Simulation summary

According to r²SCAN+U, tetragonal VCa$_2$O$_4$ (I4$_1$/acd) (remark: the magnetic order is undecided) has a maximum atomic magnetic moment μ$_{max}$ of 0.76 Bohr magnetons, a volume magnetization μ$_{0M}$ of 0.00 T and an energy of the lowest non-ferromagnetic order relative to the ferromagnetic state of -0.6 meV per magnetic atom.
At the r2SCAN meta-GGA level, rhombohedral ZnLi$_3$Ge (R3m) shows a volume of 14.5 A^3/atom.
According to r²SCAN+U, monoclinic Mn$_2$NiF$_6$ (P2/m) has a computed energy gap of 3.12 eV.
Experimentally, NaSbS2 (β, NaCl type, high-temperature modification, Fm-3m) has a density of 3.6 g/cm³ (X-ray density). At the DFT (PBE) level, monoclinic sodium antimony disulfide (C2/c) shows a D$_{calc}$ of 3.49 g/cm3, an energy above the convex hull of competing phases of -53 meV/atom and an atomisation energy per atom of 3.17 eV per atom.